the silyl-transfer reaction Sn(CH3)4 + SiH4 → Sn(SiH3)(CH3)3 + CH4 in the gas phase was studied in r2SCAN-D4//ωB97X-D3(BJ) (remark: not checked against measurements), where its heat of reaction ΔH at 298 K equals -45.9 kJ mol⁻¹.
the gas-phase reaction Pt(acac)2 + HF → PtF(acac) + Hacac (acac: acetylacetonato) was studied in r2SCAN-D4//PBE0-D3(BJ) (remark: not checked against measurements), where its heat of reaction at 298 K (ΔH, negative if exothermic) equals 192.8 kJ mol⁻¹.
the gas-phase reaction WCl5 + Si(NH2)4 → W(NH2)Cl4 + SiCl(NH2)3 (second reactant: a molecular model of an amino group; surface modeled: silicon nitride) was studied in r2SCAN-D4//ωB97X-D3(BJ) (remark: not checked against measurements; strong spin-orbit coupling is left out), where its heat of reaction ΔH at 298 K equals -63.8 kJ mol⁻¹.
Within ωB97M-V//PBE0-D3(BJ), the gas-phase reaction cyclo[C(CH3)CH2CH2CH2CH2CH] → cyclo[C(CH3)CH2CH2CH2CHCH] + H (remark: not checked against measurements) is found to have a ΔH_rxn at 298 K of 347.6 kJ mol⁻¹.
the gas-phase reaction Si(CH3)3(N(CH3)2) → Si(CH2)(CH3)(N(CH3)2) + CH4 was studied in ωB97M(2)//PBE0-D3(BJ) (remark: not checked against measurements), where its ΔH_rxn at 298 K equals 199.6 kJ mol⁻¹.
the gas-phase reaction Ir(hfac)(CO)2 → Ir(hfac)(CO) + CO (hfac: hexafluoroacetylacetonate) was studied in rev-vdW-DF2//PBE0-D3(BJ) (remark: not checked against measurements), where its ΔH_rxn at 298 K equals 294.2 kJ mol⁻¹.
the gas-phase oxygen transfer RhCp + N2O → RhOCp + N2 was studied in r2SCAN-D4//ωB97X-D3(BJ) (remark: the same calculation in ωB97M-V missed its lab check on transition metals' reaction enthalpies), where its heat of reaction ΔH at 298 K equals -278.9 kJ mol⁻¹.
the gas-phase reaction Si(CH3)3(NHSi(CH3)3) + cyclo[OSiH2OSiH2OSiH2OSiH2] → Si(CH3)3(NHSiH2OSiH2OSiH2OSiH2OSi(CH3)3) (second reactant: a molecular model of a siloxane ring of four Si; surface modeled: silica) was studied in PBE0-D3(BJ)//ωB97X-D3(BJ) (remark: not checked against measurements), where its heat of reaction ΔH at 298 K equals -46.2 kJ mol⁻¹.
Within r2SCAN-D4//ωB97X-D3(BJ), the gas-phase ligand exchange Ru(dmpd)2 + AlH3 → RuH(dmpd) + AlH2(dmpd) (dmpd: 2,4-dimethylpentadienyl) (remark: not checked against measurements) is found to have a heat of reaction ΔH at 298 K of 165.7 kJ mol⁻¹.
Within r2SCAN-D4//ωB97X-D3(BJ), the gas-phase reaction WCl5 + cyclo[OSiH2OSiH2] → W(OSiH2OSiH2Cl)Cl4 (second reactant: a molecular model of a siloxane ring of two Si; surface modeled: silica) (remark: not checked against measurements; strong spin-orbit coupling is left out) is found to have a heat of reaction ΔH at 298 K of -156.9 kJ mol⁻¹.
the gas-phase reaction SiF3N(CH3)2 → CH3NCH2 + SiHF3 was studied in PBE0-D3(BJ) (remark: not checked against measurements), where its ΔH_rxn at 298 K equals 178.3 kJ mol⁻¹ and its entropy change of the reaction at 298 K and 1 bar equals 159 J/(mol K).
Within r2SCAN-D4//ωB97X-D3(BJ), the gas-phase ligand exchange NbCl5 + BH3 → NbHCl4 + BH2Cl (remark: not checked against measurements) is found to have a heat of reaction ΔH at 298 K of 10.6 kJ mol⁻¹.
Within ωB97M(2)//PBE0-D3(BJ), the gas-phase reaction WF5 + NH3 → WF4(NH2) + HF (remark: not checked against measurements) is found to have a heat of reaction at 298 K (ΔH, negative if exothermic) of -23.5 kJ mol⁻¹.
Within r2SCAN-D4//ωB97X-D3(BJ), the gas-phase silylation Ir(CH2CHCHCH2)Cp + SiH4 → Ir(CH2CHCHCH2)(SiH3) + CpH (remark: not checked against measurements) is found to have a heat of reaction ΔH at 298 K of 188.2 kJ mol⁻¹.
the gas-phase reaction CH3C(CH2)OH → CH3C(CH2)O + H was studied in RPBE//PBE0-D3(BJ), where its ΔH_rxn at 298 K equals 320.1 kJ mol⁻¹.
Within PBE0-D3(BJ)//ωB97X-D3(BJ), the oxidative addition reaction [Rh(acac)] + CH3OH → [RhH(CH3O)(acac)] in the gas phase (acac: acetylacetonate) (remark: the same calculation in ωB97M-V missed its lab check on transition metals' reaction enthalpies; a ground state's spin is unsure) is found to have a heat of reaction ΔH at 298 K of -103.3 kJ mol⁻¹.